Crystal, Symmetry, System, measured, Functional, Result
As4Cd2SiSn, I-4, -, -, r2SCAN+rVV10, ρ 5.41 g/cm³; energy relative to the most stable decomposition products 2 meV atom⁻¹; energy of cohesion 3.08 eV atom⁻¹
ZnBeGe2N4, Pc, -, -, r²SCAN, ρ 5.59 g/cm³; energy relative to the most stable decomposition products 23 meV atom⁻¹; energy of cohesion 4.55 eV atom⁻¹
Cd4SSeTe2, I-4, -, -, r2SCAN+rVV10, ρ 5.57 g/cm³; energy relative to the most stable decomposition products 14 meV atom⁻¹; energy of cohesion 2.64 eV atom⁻¹
AlLa3O6, Cmc21, -, -, r²SCAN, ρ 5.76 g/cm³; energy relative to the most stable decomposition products 23 meV atom⁻¹; energy of cohesion 6.87 eV atom⁻¹
Ga3Sc3Zn, Cmcm, -, -, r²SCAN, ρ 5.14 g/cm³; energy relative to the most stable decomposition products 85 meV atom⁻¹; energy of cohesion 3.72 eV atom⁻¹; electronic DOS g(E_F) 0.69 per eV per atom
BiO3Zn, R3, -, -, r2SCAN+rVV10, ρ 8.55 g/cm³; energy relative to the most stable decomposition products 108 meV atom⁻¹; energy of cohesion 3.82 eV atom⁻¹
PtTiZn2, Fm-3m, -, -, PBEsol, ρ 11.03 g/cm³; energy relative to the most stable decomposition products 61 meV atom⁻¹; electronic DOS g(E_F) 0.61 per eV per atom
B4V3, Immm, -, density = 5.5 g/cm³ (specific gravity), r²SCAN, ρ 5.51 g/cm³; energy relative to the most stable decomposition products 6 meV atom⁻¹; energy of cohesion 6.39 eV atom⁻¹; electronic DOS g(E_F) 0.38 per eV per atom
AlCOSc, R-3m, -, -, r²SCAN, ρ 3.58 g/cm³; energy relative to the most stable decomposition products 15 meV atom⁻¹; energy of cohesion 6.43 eV atom⁻¹
Sn(SCN)2, P-1, -, -, r2SCAN+rVV10, ρ 2.87 g/cm³; energy relative to the most stable decomposition products 357 meV atom⁻¹; energy of cohesion 4.81 eV atom⁻¹
BaNiO5Y2, Immm, -, -, r2SCAN+U, ρ 6.11 g/cm³; energy relative to the most stable decomposition products 9 meV atom⁻¹
PtRhSn2Zn3, P63/mmc, -, -, r²SCAN, ρ 9.77 g/cm³; energy relative to the most stable decomposition products 10 meV atom⁻¹; energy of cohesion 3.57 eV atom⁻¹; electronic DOS g(E_F) 0.33 per eV per atom
AuTi3, Cmcm, treated as non-magnetic, -, r²SCAN, ρ 8.39 g/cm³; energy of cohesion 4.64 eV atom⁻¹; electronic DOS g(E_F) 0.794 per eV per atom
AlN4Zr3, Pm-3m, -, -, r²SCAN, ρ 6.42 g/cm³; energy relative to the most stable decomposition products 312 meV atom⁻¹; energy of cohesion 6.54 eV atom⁻¹; electronic DOS g(E_F) 0.29 per eV per atom
ilmenite-type magnesium metastannate, R-3, -, -, r²SCAN, ρ 5.62 g/cm³; energy relative to the most stable decomposition products 9 meV atom⁻¹; energy of cohesion 5.01 eV atom⁻¹
L12 Pd3Y, Pm-3m, -, -, r²SCAN, ρ 9.87 g/cm³; energy relative to the most stable decomposition products -109 meV atom⁻¹; energy of cohesion 4.99 eV atom⁻¹; electronic DOS g(E_F) 0.31 per eV per atom
Ge8Se7S, P-1, -, -, r2SCAN+D4, ρ 5.12 g/cm³; energy relative to the most stable decomposition products 20 meV atom⁻¹
Cu2NiO5Si, C2/m, -, -, r2SCAN+U, ρ 4.82 g/cm³; energy relative to the most stable decomposition products 42 meV atom⁻¹
CdMg4Se5, Cmc21, -, -, r²SCAN, ρ 3.75 g/cm³; energy relative to the most stable decomposition products 1 meV atom⁻¹; energy of cohesion 3.39 eV atom⁻¹
beta-trimagnesium diarsenide, P-3m1, -, "Mg3As2 (D5_3, Ia-3): density = 3.165 g/cm³", r²SCAN, ρ 3.51 g/cm³; energy relative to the most stable decomposition products 32 meV atom⁻¹; energy of cohesion 2.94 eV atom⁻¹
Al2Te2Y5, Cmce, -, -, r²SCAN, ρ 5.07 g/cm³; energy relative to the most stable decomposition products -16 meV atom⁻¹; energy of cohesion 4.55 eV atom⁻¹; electronic DOS g(E_F) 0.50 per eV per atom
yttrium oxyselenide, P-3m1, -, -, r²SCAN, ρ 5.54 g/cm³; energy relative to the most stable decomposition products -87 meV atom⁻¹; energy of cohesion 6.71 eV atom⁻¹
barium metasilicate, P-1, -, "BaSiO3 (orthorhombic, P212121): density = 4.399 g/cm³ (298 K)", r²SCAN, ρ 4.37 g/cm³; energy relative to the most stable decomposition products 28 meV atom⁻¹; energy of cohesion 6.26 eV atom⁻¹
aluminum orthoarsenate, P3121, -, "density = 3.36 g/cm³ (trigonal, 293 K, X-ray density)", r²SCAN, ρ 3.33 g/cm³; energy relative to the most stable decomposition products -91 meV atom⁻¹; energy of cohesion 5.15 eV atom⁻¹
BaO6W2, C2/m, -, -, r2SCAN+U, ρ 7.08 g/cm³; energy relative to the most stable decomposition products 68 meV atom⁻¹
Ca2Au6Ge3, P-62m, -, -, r²SCAN, ρ 10.79 g/cm³; energy relative to the most stable decomposition products 26 meV atom⁻¹; energy of cohesion 3.73 eV atom⁻¹; electronic DOS g(E_F) 0.40 per eV per atom
SnGe2O6, C2/c, -, -, r²SCAN, ρ 5.00 g/cm³; energy relative to the most stable decomposition products 78 meV atom⁻¹; energy of cohesion 4.88 eV atom⁻¹
As4BrLa5, I4/m, -, -, r2SCAN+rVV10, ρ 6.11 g/cm³; energy relative to the most stable decomposition products 6 meV atom⁻¹; energy of cohesion 5.35 eV atom⁻¹; electronic DOS g(E_F) 0.35 per eV per atom
Li2MnPt9, P4/mmm, -, -, r²SCAN, ρ 17.40 g/cm³; energy relative to the most stable decomposition products 18 meV atom⁻¹; energy of cohesion 5.26 eV atom⁻¹; electronic DOS g(E_F) 0.65 per eV per atom
W7Zr, P4/mmm, -, -, optB86b-vdW, ρ 17.48 g/cm³; energy relative to the most stable decomposition products 65 meV atom⁻¹; electronic DOS g(E_F) 0.45 per eV per atom
CuO10P2Ti2, P21/c, -, "density = 3.71 g/cm³ (α, powder)", r2SCAN+U, ρ 3.59 g/cm³; energy relative to the most stable decomposition products -2 meV atom⁻¹
trisodium orthovanadate, Pmn21, -, Na3VO4 (cubic): density = 2.722 g/cm³, r²SCAN, ρ 2.60 g/cm³; energy relative to the most stable decomposition products -82 meV atom⁻¹; energy of cohesion 4.75 eV atom⁻¹